Computed values

formula  system  method  remark  molecular adsorption energy, E(surface + molecule) − E(surface) − E(molecule) [eV]
SiOCH, modeled as methylated amorphous SiO2 with 2.8 Si-CH3 and 1.4 OH per nm²  chlorotrimethylsilane adsorbed, simulation cell cross-section 1.45 nm²  optB88-vdW//r²SCAN+rVV10  not checked against measurements; one patch of a glass that a learned potential made; the slab may have a lower form  -0.79